First-principles data

We ran LDA on the (010) surface of CsSnF3 [Pnma] (4.5 Å film) and found that its electron affinity χ is 1.4 eV.

We ran r²SCAN on a (10-10) slab of hexagonal ZnTe [P63mc, #186] (11.1 Å thick film) and found that its electron affinity χ is 3.6 eV. In the lab, ZnTe (zincblende, F-43m) shows an electron affinity of 3.53 eV (300 K).